First-principles data

Q: What does HSE06 ΔSCF on r2SCAN+rVV10 geometries give for a C atom (in a molecule with no bond to the surface; bonded to H and 2 N; C-N 1.32 to 1.36 Å) of intact adsorbed 1,2,4-triazole on amorphous SiO2 bearing 4.1 silicon-bound CH3 groups per square nanometer (areal coverage of 0.69 per square nanometer) (remark: not checked against measurements; one small patch, and a learned potential made the glass)?
A: The core-level C 1s binding-energy shift (relative to C bonded to H and 2 N in gaseous triazole, 1.32 and 1.36 Å from its heavy neighbours) is -1.66 eV.